Simulation summary

HSE06-D3(BJ)//r2SCAN+rVV10 predicts that the reaction O-H* + Ru(EtCp)(dmpd) → O-Ru(dmpd)* + EtCpH (Ru(EtCp)(dmpd) = (2,4-dimethylpentadienyl)(ethylcyclopentadienyl)ruthenium) on amorphous SiO2 surface with an OH density of 4.1 nm⁻² (1.45 nm² cell) (remark: r2SCAN+rVV10 missed its lab check on barriers; an approximate top, which may be no true saddle; one patch of a glass that a learned potential made; the saddle may be that of another motion; the slab has a lower form) has an activation barrier from the adsorbed state of 1.70 eV and an ETS relative to the separated reactants of 0.35 eV.
RPBE//r2SCAN+rVV10 predicts that the reaction BH3(g) → BH2* + H* (dissociative adsorption) at the two atoms of one dimer (bare Si and bare Si) on bare Si0.5Ge0.5(001)-2×1 surface, epitaxially strained to silicon (−2.0%) (2.36 nm² cell) (remark: r2SCAN+rVV10 missed its lab check on barriers; one random arrangement of the alloy) has an activation energy from the adsorbed state of 0.10 eV, an ETS relative to separated reactants of -1.44 eV and a backward reaction barrier of 0.05 eV.
RPBE//r2SCAN+rVV10 predicts that the reaction SnH2* → SnH* + H* (decomposition of an adsorbed fragment; the group's H moves to a surface Si atom that is two bonds from its site) bridging the two atoms of one dimer (Si and Si) on clean Si(001)-(2×1) apart from the reaction site (2.36 nm² cell) (remark: r2SCAN+rVV10 missed its lab check on barriers; the path was followed in a higher electronic state) has an activation energy Ea of 0.51 eV and a backward reaction barrier of 1.08 eV.
HSE06-D3(BJ)//r2SCAN+rVV10 gives the reaction HfCl4 → HfCl3* + Cl* on hydroxylated monoclinic HfO2(-111) slab with a terminal OH density of 2.3 nm⁻² and a bridging OH density of 2.3 nm⁻² (1.31 nm² cell) (remark: r2SCAN+rVV10 missed its lab check on barriers; a higher saddle may lie on the way; other bonds change too) an activation barrier from the adsorbed state of 0.35 eV and an ETS relative to the separated reactants of -2.88 eV.
rev-vdW-DF2//r2SCAN+rVV10 predicts that the reaction C2H3O2* + NH3 → AcOH + NH2* at a full inhibitor layer of acetic acid (bound by AcOH → C2H3O2* + ½ H2; 7.6 per nm²) on Ru(0001) (clean surface) (1.57 nm² cell) (remark: r2SCAN+rVV10 missed its lab check on layers' densities and losses; includes a rearrangement of the surface) has an activation barrier from the adsorbed state of 1.39 eV.
RPBE//r2SCAN+rVV10 gives the reaction GeH4(g) + H* → GeH3* + H2(g) (exchange with a surface group; the molecule's Ge atom gives one of its own H atoms to the leaving group, and takes the surface's) at a surface Ge atom on Ge(110) surface with H termination (1.36 nm² cell) (remark: not checked against measurements; the saddle covers only part of the step) an activation energy from the adsorbed state of 2.00 eV, an ETS relative to separated reactants of 2.08 eV, a reverse barrier from the adsorbed products of 2.14 eV and an overall barrier height, largest energy difference between any state and a later, higher one, counting desorption of 2.08 eV.
r2SCAN+rVV10 predicts that the reaction C3H9OSi* + H2O → C3H10OSi + OH* at a full inhibitor layer of (dimethylamino)trimethylsilane (bound by SiMe3(NMe2) + H* → SiC3H9* + C2H7N; 2.7 per nm²) on amorphous Al2O3 surface with an OH density of 7.2 nm⁻² (1.11 nm² cell) (remark: this method missed its lab check on layers' densities and losses; a higher saddle may lie on the way; one patch of a glass that a learned potential made; other bonds change too; the slab has a lower form) has an activation barrier from the adsorbed state of 1.30 eV and an ETS relative to the separated reactants of 0.39 eV.
ωB97M-V//r2SCAN+rVV10 predicts that the reaction N-H* + IMe → N* and (IMe·H)* (IMe = 1,3-dimethylimidazol-2-ylidene) on a-Si3N4 slab terminated by NH2 (4.3 nm⁻²) and NH (4.3 nm⁻²) (1.16 nm² cell) (remark: r2SCAN+rVV10 missed its lab check on barriers; its edge-sharing tetrahedra may be unusually reactive; one patch of a glass that a learned potential made; the slab has a lower form) has an activation barrier from the adsorbed state of 0.63 eV and an ETS relative to the separated reactants of -0.38 eV.
rev-vdW-DF2//r2SCAN+rVV10 gives the reaction MoOCl4 → MoOCl3* + Cl* at a full inhibitor layer of butylphosphonic acid (bound by BuPO3H2 → PC4H10O3* + ½ H2; 5.6 per nm²), less one molecule per cell, on bare TiN(100) (1.78 nm² cell) (remark: not checked against measurements; from a constrained structure, not a true saddle; its electronic state is in doubt; the adsorbed precursor is ionized, so this holds only at about one per cell) an activation barrier from the adsorbed state of 0.80 eV.
optB88-vdW//r2SCAN+rVV10 gives the reaction butanal → C4H7O* + H* (by C-H scission) on W(110) (clean surface) (1.13 nm² cell) (remark: r2SCAN+rVV10 missed its lab check on barriers) an activation barrier from the adsorbed state of 0.36 eV and an ETS relative to the separated reactants of -1.90 eV.
r2SCAN+rVV10 predicts that the reaction HfCp(OMe)3 → Hf(C5H5)(OMe)2* + OMe* (HfCp(OMe)3 = (cyclopentadienyl)trimethoxohafnium) on Co(0001) (clean surface) (0.84 nm² cell) (remark: this method missed its lab check on barriers; crowded by its periodic images) has an activation barrier from the adsorbed state of 0.29 eV and an ETS relative to the separated reactants of -1.79 eV.
rev-vdW-DF2 on r2SCAN+rVV10 geometries gives the reaction Si-O + H2O → Si-OH + H-O of one molecule with one Si-O bond in a-Y2Si2O7 (at one 1.7 Å bond picked for a low product, with the attacked Si bonded to 4 O, and the leaving O to 2 Si and 1 Y at angles of 128° and 139° to the bond) (remark: barely checked against measurements; a learned potential made the glass; other bonds change too; probably about 0.2 eV too low, to judge by coupled cluster on molecules; the search is unsure in glasses with a metal; the highest of 3 saddles; the H passes by way of another atom; includes the molecule's move from another atom, where it may react more easily) an Ea (from the molecule's lowest state next to the bond) of 1.33 eV.